{"compound": "the gas-phase dissociative electron attachment e⁻ + MoO2Cl(OiPr) → MoOCl(OiPr) + O⁻", "method": "B2GP-PLYP-D3(BJ)//ωB97X-D3(BJ)", "remark": "not checked against measurements", "thermochemical threshold energy at 0 K [eV]": 5.28}
{"compound": "reaction CH3C(O)OOH + Si(OH)(GeH3)3 → CH3COOH + Si(OH)(GeH3)2(OGeH3) in aqueous solution", "system": "1 M undissociated species in pure water, implicit solvent only", "method": "ωB97M-V/SMD//B3LYP-D4", "remark": "checked against only a few measurements", "Gibbs energy of reaction at 25 °C [kJ/mol]": -449.5, "electronic energy of reaction [kJ/mol]": -455.2}
{"compound": "In-Ga-Zn oxide (amorphous, 5:1:3 metal atomic ratio)", "system": "In atom (bonded to 6 O at 2.04 to 2.48 Å), non-defective cell, melt-quench realization 4", "method": "HSE06 on r2SCAN geometries", "remark": "such values missed their lab check, which had only other elements; a learned potential made the glass; the sign means little, as η is near 1", "quadrupole coupling C_Q of ¹¹⁵In [MHz]": -352}
{"compound": "gas-phase dissociative electron attachment e⁻ + InMe3(OH2) → InMe2(OH2) + CH3⁻", "method": "B2GP-PLYP-D3(BJ)//ωB97X-D3(BJ)", "remark": "not checked against measurements", "thermochemical threshold energy at 0 K [eV]": 2.78}
{"compound": "Zn at the Cu(111)/TiN(111) coincidence interface with N-terminated TiN", "system": "one solute atom per 0.66 nm², with TiN strained -2.4% and -2.4% to fit a 4:3 surface-cell match at 30° rotation", "method": "r2SCAN", "remark": "not checked against measurements; an idealized interface, with no sites tried inside the TiN", "free-surface segregation energy from a substitutional site in bulk Cu (negative if bound) (solute on the Cu fracture surface) [eV]": -0.24}
{"compound": "the reaction SiH2CH2CHCH2* → CH2CHCH2* + SiH2* on Ni/Si-terminated NiSi(111)", "method": "rev-vdW-DF2", "remark": "not checked against measurements", "reaction energy (each species adsorbed separately) [eV]": -0.49}
{"compound": "an isolated pair of neutral Mn and Pd atoms", "system": "lowest electronic state found, spin-unrestricted", "method": "scalar-relativistic LDA", "remark": "unlike r2SCAN's", "net number of unpaired spins (1.4 Å apart)": 1}
{"compound": "transition state in the aqueous oxidation of the Ge-Ge bond of GeH(GeH3)2-GeH3 (a cluster model of germanium) by HO2⁻", "system": "3 further explicit waters, etchant at 1 mol/L, one-step oxidation; at this point: 2 Ge-O bonds form, Ge-Ge breaks and O-O breaks", "method": "B3LYP-D4/C-PCM", "Ge-Ge distance (bond to the leaving group) [Å]": 2.797, "magnitude of the imaginary frequency [cm-1]": 440, "Ge-O distance (forming bond) [Å]": 2.645, "angle between the forming bond and the bond to the leaving group [degrees]": 41}
{"compound": "a 2-atom Cu cluster on Si(100)-(2×1), with one Cl on each dimer atom", "system": "unreacted with the surface", "method": "r2SCAN+rVV10", "remark": "this method missed its lab check; an atom lies within the surface; rests on an intact structure that is metastable against reacting with the surface", "energy of the heaped or upright form less the flat-lying form [eV]": 1.87}
{"compound": "O2 on an amorphous SiO2 surface with an Si-CH3 density of 4.1 nm⁻²", "system": "0.69 intact molecules per nm²", "method": "rev-vdW-DF2//r2SCAN+rVV10", "remark": "not checked against measurements; one small patch, and a learned potential made the glass; at best metastable, as a reacted form is lower in r2SCAN+rVV10", "adsorption energy (negative if bound) [eV]": -0.10}
{"compound": "a-InGaZnO4 obtained at a quenching rate of 270 K ps⁻¹", "system": "O atom (bonded to 1 In, 1 Ga and 1 Zn at 1.83 to 2.10 Å), non-defective cell, melt-quench realization 1", "method": "HSE06 on r2SCAN geometries", "remark": "such values missed their lab check; a learned potential made the glass; the sign means little, as η is near 1", "quadrupole coupling C_Q of ¹⁷O [MHz]": -2.53}
{"compound": "Cu2O(100) with 5.6 bridging OH/nm² (model of native copper oxide)", "system": "reaction O-[C3H9Si]* + MoCl5 → O-MoCl4* + [C3H9Si]Cl at a full inhibitor layer of (dimethylamino)trimethylsilane (bound by SiMe3(NMe2) + H* → SiC3H9* + C2H7N; 2.8 per nm²), less one molecule per cell,, 1.43 nm² supercell, gas pressure 10 Pa", "method": "transition-state theory on HSE06-D3(BJ)//r2SCAN+rVV10", "remark": "not checked against measurements; an unconfirmed saddle; its electronic state is in doubt; with estimated vibrations", "log10 of the rate constant of the reaction from the adsorbed state in s⁻¹ (400 °C)": -5.1}
{"compound": "clean Ru(0001)", "system": "C atom (bonded to 3 H and Al, and to Ru of the surface; one of 2 alike) of intact adsorbed AlMe2(OiPr), at a coverage of 0.99/nm²", "method": "RPBE ΔSCF on r2SCAN+rVV10 geometries", "remark": "its lab check passed, but had no case like this; at best metastable, as a reacted form is lower", "core-level C 1s binding energy (from the Fermi level, calibrated to one measured line) [eV]": 283.51}
{"compound": "loss of one F atom from adsorbed Al(CH3)2F to the surface, forming Al(CH3)2* and F*, on Al-terminated RuAl(100)", "method": "harmonic transition-state theory on rev-vdW-DF2", "remark": "this method missed its lab check on barriers", "log10 of the forward rate constant in s⁻¹ (200 °C)": 2.9, "log10 of the forward rate constant in s⁻¹ (300 °C)": 4.7, "log10 of the forward rate constant in s⁻¹ (400 °C)": 6.0, "log10 of the backward rate constant in s⁻¹ (300 °C, per site at unit coverages)": 10.5, "log10 of the reaction probability per collision from the gas (300 °C)": 0.0}
{"compound": "amorphous In-Ga-Zn oxide (In:Ga:Zn = 3:1:2)", "system": "O atom (bonded to 2 In, 1 Ga and 1 Zn; 3.33 Å from the defect) at an O vacancy (charge +2; the missing O was bonded to 1 In, 1 Ga and 2 Zn; nearest metals Zn at 2.6 Å, Zn at 2.9 Å, Ga at 3.1 Å, In at 3.1 Å and In at 3.4 Å)", "method": "LAK on r2SCAN geometries", "remark": "such values missed their lab check; a learned potential made the glass; includes a lasting rearrangement of the glass", "quadrupole coupling C_Q of ¹⁷O [MHz]": -2.22}
{"compound": "TiAl3", "space_group": "I4/mmm", "system": "Pd on Ti's site", "method": "r2SCAN", "remark": "not checked against measurements", "solution energy (against bulk Pd and bulk Ti) [eV]": 0.46}